AuInSe2 [I-42d] by r²SCAN (remark: without LO-TO splitting) -> highest optical phonon frequency at Γ 203 cm⁻¹
FeNi5 [Cmmm] by GGA-PBEsol -> density of states within about 0.2 eV of the Fermi energy 0.970 states/eV per atom, spin polarisation near the Fermi level -67.12 %, maximum local spin moment 2.766 μ_B
calcium silicofluoride [R-3], uniaxial strain ∥ [0001]: +1% by GGA-PBEsol -> computed E_g 7.67 eV
AgBa2CoN [P4/mmm] by LDA -> density of states within about 0.2 eV of the Fermi energy 0.442 states/eV per atom
ZnBi2 [P-3m1] by vdW-DF2 -> computed E_g 0.00 eV
WRu2Ni3Al4 [P4mm], +1% uniaxial strain along [110] by r²SCAN (remark: doubtful) -> energy relative to the unstrained structure 0.980 meV per atom
silicon dioxide [I4_1/amd], uniaxial strain ∥ [100]: -0.5% by r²SCAN -> energy relative to the unstrained structure 0.193 meV per atom, tension-positive uniaxial stress -0.619 GPa
Na2SbScTe4 [P2/m] by GGA-PBEsol -> m_e* 0.17 m_0
Sc2GeO4 [R-3m], at 4.5 GPa by GGA-PBEsol -> m_e* 0.58 m_0
BiLiO6Sc2 [R3], 12% unlike-species pairs, R3 ordering by PBE0 (remark: doubtful: it includes the strain energy of another functional's geometry) -> total energy with respect to the R3 configuration with 100% unlike-atom pairs 69.93 meV per atom
Co2Cu5Ni5 [C2/m], +1.5% biaxial (001) strain at constant perpendicular cell length by r²SCAN -> net magnetic moment μ 0.55 μ_B/atom
CuOs4V5 [P4/mmm] by r²SCAN -> C33 326.5 GPa, C44 131.1 GPa, ν_VRH 0.333, polycrystalline P-wave velocity 5.568 km/s, aggregate shear-wave velocity V_S 2.784 km/s, θ_D from the mean sound velocity 392.2 K
Cd3S2Te [Cm], P1 ordered phase by LDA (remark: doubtful: it includes the strain energy of another functional's geometry) -> energy relative to the Imm2 ordering 16.08 meV per atom
CaPt4Ag [F-43m] by GGA-PBEsol (remark: without LO-TO splitting) -> highest optical phonon frequency at Γ 251 cm⁻¹
AgAlS4Sn [C2], in the unit cell of AgAlGeS4 by GGA-PBEsol -> directionally averaged hole effective mass (harmonic mean) 1.507 m_0
CaN4Sr [C2] by AM05 (remark: doubtful: it includes the strain energy of another functional's geometry) -> heat of formation -0.53 eV per atom
C23H25NO4 [P-1], at 1 GPa by HISS -> computed E_g 2.83 eV
CrCu2GeSe4 [I-42m] by r²SCAN -> volume 22.2 Å^3/atom
Pb5S2Se4Sn [C2/m] by ωB97X -> computed direct gap E_g,dir 4.462 eV
CoY3Zn2 [P4/mmm], at p = 1 GPa by SevenNet-0 (machine-learned potential) -> volume 21.2 Å^3/atom
HfIrNi [Cmcm] by SevenNet-0 (machine-learned potential) -> Voigt–Reuss–Hill shear modulus 37.12 GPa, VRH Young's modulus 104.7 GPa, ν_VRH 0.411, polycrystalline P-wave velocity 4.028 km/s, aggregate shear-wave velocity V_S 1.568 km/s, θ_D from the mean sound velocity 211.2 K
Sn2Te6Ti [R-3] by rev-vdW-DF2 -> heat of formation -0.29 eV per atom
Hf2Se3 [C2/m] by GGA-PBEsol -> θ_D from the mean sound velocity 267.4 K
O3RhSr [P6_3/mmc] by GGA-PBEsol -> lowest optical-branch frequency at the BZ center (negative for an imaginary mode) -65.57 cm⁻¹, spectral reflectance at 589 nm 19.70 %, refractive index at 589 nm 2.588, imaginary refractive index (589 nm) 0.133, refractive index at 193 nm 1.675